Calculated properties

When Pd6AuIn2 (space group C2/m) is calculated with GGA-PBEsol, the V/N is 15.9 A^3/atom.
When Ta2Zr2S6TeSe (space group Cm) is calculated with GGA-PBEsol, the N(E) within ~0.4 eV of EF is 0.394 states/eV per atom.
When TiPt2Al (space group P4/mmm) is calculated with MACE-MPA-0 (machine-learned potential) (remark: without LO-TO splitting), the ω_max(Γ) is 294 cm⁻¹.
When Hf3Zr3RhSb2 (space group P-62m) is calculated with PET-MAD-S 1.6 (machine-learned potential), the bulk modulus B0 is 114 GPa.
We ran HSE on RbMg4Sb3 (space group P4/mmm) (+1% uniaxial strain along [001]) and found that its effective mass of electrons is 0.36 m0.
When CaCoRuGe2 (space group F222) (F222 order) is calculated with GGA-PBEsol, the V/N is 16.8 A^3/atom.
When FrK2NbO4 (space group I-42m) (applied [110]–[001] shear of +4.5%) is calculated with B3PW91, the calculated bandgap energy is 5.50 eV.
We ran HSE on Ce3Pt4Ge2Si2 (space group Immm) (remark: doubtful: it includes the strain energy of another functional's geometry) and found that its E_form is -1.40 eV/atom.